HSE06 hybrid DFT gives NaLiMgCl₄ (space group P2/m, no. 10) (remark: doubtful: it includes the strain energy of another functional's geometry) a mixing energy relative to Li₂MgCl₄ and Na₂MgCl₄ in the Cmmm structure of -1.116 meV per atom.